Calculated properties

formula  space group  method  result
Ho3PON4  I4/mcm, no. 140  r2SCAN meta-GGA  B/G 1.49; compressional wave velocity 6.25 km s⁻¹; transverse speed of sound 3.71 km s⁻¹; v_m 4.11 km s⁻¹; Debye temperature T_D 541 K; amorphous limit of the lattice thermal conductivity 1.5 W m-1 K-1
RaMnF4  Cmc2_1, no. 36  r2SCAN+U  mean Mn spin moment together with the spin it induces in its surroundings 5 μB
Pd2ZrGe  Cmcm, no. 63  r2SCAN meta-GGA  ρλ product along the least favorable axis 17.0 ×10⁻¹⁶ Ω m²
KNaTeCl6  P312, no. 149  HSE06 hybrid DFT  computed direct gap E_g^dir 3.87 eV; computed energy gap including spin-orbit interaction 3.43 eV; computed minimum vertical band gap in the presence of SOC 3.48 eV
Ag6MnSe4  I-42m, no. 121  r2SCAN meta-GGA  nearest-neighbour Mn–Se distance 2.59 angstrom; nearest-neighbour Ag–Se distance 2.68 angstrom
CaIr2Ga2  I4/mmm  r2SCAN meta-GGA  EFG tensor eigenvalue V_zz for Ca -3.42 ×10²¹ V/m²; EFG asymmetry parameter η at the Ca site 0.00; size of the Ca NMR quadrupolar coupling C_Q 3.37 MHz; highest-frequency Ca NQR line 0.723 MHz; EFG tensor eigenvalue V_zz for Ga 2.01 ×10²¹ V/m²; EFG asymmetry parameter η at the Ga site 0.00
FrOsCl6  C2/c  r2SCAN+rVV10  nearest-neighbour Os–Cl distance 2.31 angstrom; nearest-neighbour Fr–Cl distance 3.57 angstrom
Sr2NiRh4As3  P-4m2, no. 115  r2SCAN meta-GGA  plasma frequency ω_p 2.83 eV; rms Fermi velocity ⟨v_F²⟩^(1/2) 3.27 ×10⁵ m/s; product of resistivity and mean free path 22.0 ×10⁻¹⁶ Ω m²; ħω_p,min 2.38 eV; largest principal plasma frequency 3.02 eV; best-axis ρλ 19.3 ×10⁻¹⁶ Ω m²
AgNiPuO6  P-31c, no. 163  r2SCAN+U  N(E_F) 0.13 per eV per atom
La2RhPd  P2_1/m, no. 11  r2SCAN meta-GGA  rigidity modulus 18.6 GPa; modulus of elasticity 51.4 GPa; Poisson's ratio (μ) 0.38; ρ 8.20 g cm⁻³; bulk modulus of elasticity 72.3 GPa; universal anisotropy 0.85
KScSiSe4  P2_1/m, no. 11  r2SCAN+rVV10 shifted to the HSE06 gap  static refractive index n(0) 2.40; electronic contribution to the dielectric constant 5.78; refractive index at 589 nm 2.58; double refraction at long wavelengths 0.155; birefringence Δn at 589 nm 0.216; optical absorption edge at 1 μm⁻¹ (direct transitions only) 2.60 eV
ScRhIn2  I4/mmm, no. 139  r2SCAN meta-GGA  stiffness matrix element C11 144 GPa; stiffness matrix element C12 75.0 GPa; stiffness matrix element C13 63.4 GPa; stiffness matrix element C33 118 GPa; stiffness matrix element C44 38.3 GPa; stiffness matrix element C66 70.3 GPa